As measured, Ce2O3 (phase not stated) has a work function of 3.21 eV (1700 K, effective work function, thermionic emission).
Q: What does DFT (PBEsol) give for the (0001) surface of Ce2O3 (space group P-3m1) (5.9 Å film)?
A: The work function Φ is 2.62 eV.

Q: What does DFT (PBEsol) give for a Zr substitutional on Nb in tetragonal spinel lithium zinc niobate (1 in every 4 substituted)?
A: The cell parameter a is 6.094 Å, the c is 8.356 Å, the average bond length at the dopant site (6 nearest neighbors) is 2.093 Å and the volume change per atom is 1.099 %.

Task: estimate the DFT (PBE) result for the neutral N vacancy (next to 1 In and 5 Sc) in tetragonal InN3Sc2 (space group I4/mmm, #139) (30 atoms/cell) (remark: doubtful).
Answer: net spin magnetic moment per cell 0.103 Bohr magnetons and largest atomic spin magnetic moment 0.016 Bohr magnetons

Task: estimate the optB88-vdW result for the (11-20) surface plane of rhombohedral MgPbSSe (space group R3m, #160) (slab thickness = 8.0 Å) (remark: doubtful: it includes the strain energy of another functional's geometry).
Answer: surface energy 0.54 J m⁻²

Task: estimate the DFT-LDA result for the (010) surface plane of orthorhombic Ge2NiPt (space group Pmc2_1, #26) (slab thickness = 5.9 Å).
Answer: mean NN distance 2.367 Å, height difference between the highest and lowest nuclei in the film 4.463 Å and min. internuclear distance 2.348 Å

Q: What does PBE+D3(BJ) give for PdAs2 (space group I4/mmm)?
A: The formation enthalpy is -0.08 eV per atom.

Q: What does DFT (PBE) give for a two-dimensional crystal of GeSb2Se2Te2 (remark: doubtful)?
A: The ionisation energy is 5.07 eV.

Q: What does DFT (PBE) give for Bi substituting for Te in CdHg3Se2Te2 (space group Cmm2) (1 in 8) (remark: doubtful)?
A: The ΔE_sub is 1.26 eV.

Task: estimate the DFT (PBEsol) result for neutral Ag on the Zn site in tetragonal Ag2O4Zn (space group I4_1/amd, #141) (28 atoms/cell).
Answer: net spin magnetic moment per cell 0.958 Bohr magnetons and largest atomic spin magnetic moment 0.201 Bohr magnetons

Q: What does PBE+D3 give for a two-dimensional crystal of rhombohedral antimony sulfide (space group R-3m, #166) (N = 2 layers)?
A: The ionisation energy is 5.94 eV.

Task: estimate the DFT-LDA result for the (11-20) surface plane of rhombohedral caesium dichloroiodide (space group R-3m, #166) (slab thickness = 15.0 Å).
Answer: ionisation energy 5.86 eV

Task: estimate the rev-vdW-DF2 result for a sheet of SnGeSeTe (space group Pm) (3 layers).
Answer: cleaving energy 0.45 J m⁻²

Q: What does DFT (PBE) give for an Al substitutional on Ge in hexagonal GeMnNi (space group P6_3/mmc, #194) (25% Al-doped, at a (0001) biaxial strain of -2% (ordered structure's axes))?
A: The N(E) within ~0.4 eV of EF is 0.664 states/eV per atom, the spin polarization near the Fermi level is -20.28 %, the net spin magnetic moment per cell is 11.59 Bohr magnetons and the largest atomic spin magnetic moment is 2.916 Bohr magnetons.

Q: What does r2SCAN meta-GGA give for the (100) surface plane of orthorhombic NbSi4W (space group Cmmm, #65) (slab thickness = 9.1 Å)?
A: The work function Φ is 4.14 eV.

Q: What does DFT (PBE) give for the (010) surface of Ba2InBi (space group Amm2) (5.3 Å film)?
A: The surface energy is 0.54 J m⁻².

Task: estimate the HSE06 hybrid DFT result for the (100) surface plane of orthorhombic GeSi5 (space group Imm2, #44) (5.8-Å-thick slab passivated with hydrogen).
Answer: theoretical bandgap 2.22 eV

Task: estimate the DFT (PBE) result for the (11-20) surface of K4ZnP2 (space group R-3m) (11.2 Å film).
Answer: theoretical direct band gap 0.742 eV

Q: What does rVV10 give for a two-dimensional crystal of rhombohedral chromium trichloride (space group R-3, #148) (1 layer thick)?
A: The net magnetic moment μ is 0.75 μ_B/atom.

Task: estimate the DFT (PBE) result for P substituting for O (site 1 of 4) in ScAlTa2O8 (space group Imm2) (1 in 24).
Answer: ΔE_sub 8.38 eV

Task: estimate the DFT (PBEsol) result for the (110) surface plane of B2 AlIr (slab thickness = 10.6 Å).
Answer: work function Φ 5.14 eV

Task: estimate the DFT-LDA result for the (001) surface plane of MnP-type nickel monosilicide (slab thickness = 5.6 Å).
Answer: surface energy 2.46 J m⁻²

Task: estimate the DFT (PBEsol) result for the (100) surface plane of orthorhombic nickel germanide (slab thickness = 8.0 Å).
Answer: surface energy 2.04 J m⁻²

As measured, NbC (Fm-3m) has a bulk modulus of 300 GPa (ultrasonic).
Task: estimate the DFT (PBEsol) result for rock-salt niobium monocarbide (space group Fm-3m, #225).
Answer: incompressibility 322 GPa

Task: estimate the DFT (PBEsol) result for the (11-20) surface of InAlAsSb (space group R3m) (4.4 Å film).
Answer: ionisation energy 5.11 eV